SF6/monoclinic ZrO2(-111) adsorption system, bare surface, molecular adsorption, coverage 0.75 nm⁻²; ωB97M-V//r²SCAN+rVV10 (remark: not checked against measurements); adsorption energy (negative if bound) -0.43 eV
HCl adsorbed on fluorinated α-Al2O3(0001), with 15.3 bridging F per nm², coverage 0.73 per nm², intact; HSE06-D3//r²SCAN+rVV10 (remark: not checked against measurements); adsorption energy (negative if bound) -0.18 eV
SiH3I adsorption on Ru/Si-terminated CsCl-type RuSi(110); optB88-vdW//rev-vdW-DF2 (remark: the same calculation in rev-vdW-DF2 missed its lab check; a pose with a barely broken bond is lower; some starts fell apart, so it may be short-lived); adsorption energy (negative if bound) -1.59 eV; formation energy (against SiH4(g), HI(g) and H2(g)) -2.25 eV
Si(100)-(2×1) with one OH and one H on each dimer (OH all on the same side of the row) and adsorbed NH3, molecular adsorption, coverage 0.85 nm⁻²; r²SCAN+rVV10 (remark: not checked against measurements); adsorption energy (negative if bound) -0.72 eV
Hf(NEtMe)4 adsorbed on β-Si3N4(0001) with 6.0 OH and 6.0 NH per nm², molecular adsorption, coverage 0.67 nm⁻²; r²SCAN+rVV10 (remark: not checked against measurements; the surface is metastable, as it has a lower form; at best metastable, as a reacted form is lower in r2SCAN+rVV10); adsorption energy (negative if bound) -1.06 eV
AlH2(acac) adsorbed on Al-terminated θ-CuAl2(001), acac: acetylacetonate; RPBE//rev-vdW-DF2 (remark: the same calculation in rev-vdW-DF2 missed its lab check; the surface itself rearranges); adsorption energy (negative if bound) -0.73 eV; formation energy (against Al(s), CH4(g), H2O(g) and H2(g)) 4.45 eV
MoOI3 adsorbed on Mo(110); rev-vdW-DF2 (remark: this method missed its lab check; some starts fell apart, so it may be short-lived); adsorption energy (negative if bound) -6.97 eV; formation energy (against Mo(s), HI(g), H2O(g) and H2(g)) -7.71 eV
NO adsorbed on the Ni/Si termination of NiSi(111); r²SCAN+rVV10//rev-vdW-DF2 (remark: the same calculation in rev-vdW-DF2 missed its lab check); adsorption energy (negative if bound) -2.98 eV; formation energy (against NH3(g), H2O(g) and H2(g)) 1.47 eV